| crystal | space group | method | result |
|---|---|---|---|
| Ta2Ru5 | R-3m | r²SCAN | density 13.86 g/cm³; mean distance to the nearest neighbour 2.689 Å; lattice constant a 2.760 Å; lattice constant c 47.24 Å; mean distance from the Ta site to its 12 nearest neighbours 2.794 Å |
| LaCuF4 | P4/mmm | PBEsol | density 5.437 g/cm³; mean distance to the nearest neighbour 2.400 Å; lattice constant a 3.983 Å; lattice constant c 5.362 Å; mean distance from the Cu site to its 8 nearest neighbours 2.400 Å |